When solid C2H6Cl3NOSi (SMILES CN(C)O[Si](Cl)(Cl)Cl) (8 formula units per primitive cell of the P21/c molecular crystal) is calculated with rev-vdW-DF2, the density is 1.624 g/cm³ and the lattice constant along the unique axis is 7.421 Å.

We ran ωB97M-V//ωB97X-D3(BJ) on the reaction SO2F2(g) + e⁻ → SOF2(g) + O⁻(g) (remark: not checked against measurements) and found that its thermochemical threshold energy at 0 K is 2.62 eV.

We ran B2GP-PLYP-D3(BJ)//ωB97X-D3(BJ) on the reaction MoOBr3(g) + e⁻ → MoOBr2(g) + Br⁻(g) (remark: not checked against measurements) and found that its thermochemical threshold energy at 0 K is -0.26 eV.

When the second transition state in the aqueous cleavage of the Si-Si bond of Si(SiH3)2(OH)-SiH3 (a cluster model of silicon) by HF (2 further explicit waters, etchant at 1 mol/L, associative path; at this point: Si-Si breaks and 2 H transfers) is calculated with B3LYP-D4/C-PCM, the Si-Si distance (bond to the leaving group) is 3.616 Å and the magnitude of the imaginary frequency is 58 cm-1.

When W on Ga's site in β-Ga2O3 in C2/m (charge +2, spin 1/2, on the Ga site with 6 O at a mean 2.00 Å, about Cs symmetry, nucleus: Ga with 6 O at 1.90 to 2.12 Å, 3.14 Å from the atom with the most spin, mean of 2 alike) is calculated with DD-PBE0 on HSE06 geometries, the quadrupole coupling eQVzz/h of ⁶⁹Ga is 13.7 MHz and the net spin on the atom (in its Voronoi cell) is 0.014 electrons.

When an O atom (bonded to 1 In, 1 Ga and 1 Zn; to 2 In, 1 Ga and 1 Zn without the defect; 2.70 Å from the defect) at an O vacancy holding one H (charge -1; as H on metal; the missing O was bonded to 2 In and 2 Zn; nearest metals In at 2.1 Å, Zn at 2.2 Å, Zn at 2.3 Å, In at 2.4 Å and In at 2.8 Å) in amorphous phase of In-Ga-Zn-O with 4:2:3 cation stoichiometry is calculated with r2SCAN (remark: not checked against measurements; a learned potential made the glass; it may ionize in a larger cell; metals trap two of the electrons, and in HSE06 such forms are almost never as stable as charge +1; without the cell's charged background, about 0.2 eV higher per unit of positive charge; with the core hole its sign may differ), the initial-state O 1s binding-energy shift (relative to its element's mean in the defect-free film) is 0.30 eV and the initial-state O 1s binding-energy shift (relative to the same atom without the defect) is -0.12 eV.

When gaseous VS (name: vanadium monosulfide) is calculated with PBE0-D3(BJ)//ωB97X-D3(BJ) (remark: not checked against measurements; a ground state's spin is unsure), the adiabatic electron affinity is 1.18 eV and the anion vertical detachment energy is 1.22 eV.

When *CH3C(CH2)NH2 → *CH3C(CH2)NH + *H on the Ni/Si-terminated NiSi(111) facet is calculated with RPBE//rev-vdW-DF2 (remark: not checked against measurements), the reaction energy (each species adsorbed separately) is -0.34 eV.

We ran r2SCAN molecular dynamics on a PKA on the O sublattice of SiO2 (alpha-quartz phase, 2 bonds to silicon, simulation cell of 180 atoms at 0 K, initial velocity roughly 3° from straight away from a bond partner, 43° from head-on to a bonded neighbour and 109° from c, Si atom 1.2 Å forward along the launch line and 1.1 Å off it, one run with recoil energy 18.8 eV) and found that its distance of the struck atom from its site (at 2.99 fs) is 0.43 Å, its distance of the struck atom from its site (at 3.74 fs) is 0.53 Å, its distance of the struck atom from its site (at 6.16 fs) is 0.80 Å, its distance of the struck atom from its site (at 9.03 fs) is 1.07 Å, its distance of the struck atom from its site (at 12.18 fs) is 1.34 Å and its distance of the struck atom from its site (at 19.38 fs) is 1.84 Å.

We ran r2SCAN-D4//ωB97X-D3(BJ) on the gas-phase dissociative electron attachment e⁻ + AlMe2(OSiMe3) → AlMe2⁻ + OSiMe3 (remark: not checked against measurements) and found that its thermochemical threshold energy at 0 K is 4.88 eV.

We ran r2SCAN+rVV10 on a shorted parallel-plate capacitor made of (0001)-oriented WZ Al0.67Sc0.33N and (111)-oriented, titanium-terminated TiN electrodes (8 cation planes thick, ordered alloy with zigzag chains of the rarer cation, rock-salt TiN strained to fit the film, abrupt single-domain model, with 1 N added for each outermost cation at its top interface, polarized away from the top interface) (remark: not checked against measurements; the electrode is strained by up to 5.6%; an electrode reconstructed) and found that its out-of-plane electric field in the film (negative if it opposes the polarization) is -2.6 MV/cm.

When the gas-phase reaction SiClBr2⁻ → SiBr2⁻ + Cl is calculated with ωB97M-V//ωB97X-D3(BJ) (remark: not checked against measurements), the dissociation energy at 0 K is 4.56 eV.

When single-layer GaS on top of polar single-layer α-In2Se3 (2×2 on √3×√3 cells, rotated by 30°, the polar layer strained to fit, as the polar layer's dipole switches from away from GaS to toward it) is calculated with rev-vdW-DF2 (remark: not checked against measurements), the change in energy is 0.65 meV/Å², the change in the electrostatic potential step (vacuum above minus below) is 2.125 V and the change in the mean electrostatic potential at GaS's atoms relative to the polar layer's is 1.021 V.

We ran r2SCAN+rVV10 on the etch step (*Si)SiBr3 + H2O(g) → *SiH + SiBr3(OH)(g) (H2O breaking the last Si-Si back bond) on Si(111) surface with each topmost Si atom bonded to one H atom (1.15 nm² slab model) and found that its zero-point correction to the activation barrier (from the adsorbed state) is -0.06 eV, its zero-point correction to the transition-state energy (relative to the separated reactants) is -0.02 eV, its zero-point correction to the adsorption energy before reaction is 0.03 eV and its zero-point correction to the reaction energy (from the separated reactants to the separated products) is -0.01 eV.

We ran CCSD(T)//ωB97X-D3(BJ) on the gas-phase dissociative electron attachment e⁻ + HfMeF2 → HfMeF⁻ + F (remark: not checked against measurements) and found that its thermochemical threshold energy at 0 K is 6.16 eV.

We ran B3LYP-D4/C-PCM on the sixth intermediate in the aqueous cleavage of the Si-N bond of Si(NH2)3-N(CH3)SiH3 (a cluster model of SiCN) by acid hydrolysis with H3O⁺ (3 further explicit waters, etchant at 1 mol/L, associative path; at this point: adduct) and found that its Si-N distance (bond to the leaving group) is 2.061 Å.